DFT results

r2SCAN+SOC gives n-type carriers in monoclinic yttrium pentaphosphide (P2_1/m) (remark: The undoped crystal's own electrons and holes change the coefficient by 10 μV/K or more up to 10¹⁹ per cm³ at 600 K and up to 10¹⁹ at 900 K, and the second set's often at heavier doping and lower temperature too. Those values hang on the gap, and on giving electrons and holes the same relaxation time. r2SCAN usually makes a gap too narrow. HSE06 gives these bands a gap of 0.70 eV) a 900 K Seebeck coefficient when doped to 1e+18 carriers per cubic centimeter of -132 μV/K, a 900 K Seebeck coefficient when doped to 1e+19 carriers per cubic centimeter of -206 μV/K, a 900 K Seebeck coefficient when doped to 1e+20 carriers per cubic centimeter of -181 μV/K and a 900 K Seebeck coefficient when doped to 1e+21 carriers per cubic centimeter of -63 μV/K.
HSE06+SOC gives p-type carriers in cubic AlNaO4Si (P2_13) (remark: The holes are so heavy that they may hop rather than move in bands, which the calculation assumes) a 900 K Seebeck coefficient when doped to 1e+18 carriers per cubic centimeter of 887 μV/K, a 900 K Seebeck coefficient when doped to 1e+19 carriers per cubic centimeter of 689 μV/K, a 900 K Seebeck coefficient when doped to 1e+20 carriers per cubic centimeter of 490 μV/K and a 900 K Seebeck coefficient when doped to 1e+21 carriers per cubic centimeter of 290 μV/K.
HSE06+SOC predicts that n-type carriers in monoclinic BiRuSe (P2_1/c) has a 900 K Seebeck coefficient when doped to 1e+18 carriers per cubic centimeter of -249 μV/K, a 900 K Seebeck coefficient when doped to 1e+19 carriers per cubic centimeter of -456 μV/K, a 900 K Seebeck coefficient when doped to 1e+20 carriers per cubic centimeter of -283 μV/K and a 900 K Seebeck coefficient when doped to 1e+21 carriers per cubic centimeter of -127 μV/K.
HSE06+SOC gives p-type carriers in tetragonal AsInS4 (I-4) a 900 K Seebeck coefficient when doped to 1e+18 carriers per cubic centimeter of 803 μV/K, a 900 K Seebeck coefficient when doped to 1e+19 carriers per cubic centimeter of 605 μV/K, a 900 K Seebeck coefficient when doped to 1e+20 carriers per cubic centimeter of 408 μV/K and a 900 K Seebeck coefficient when doped to 1e+21 carriers per cubic centimeter of 218 μV/K.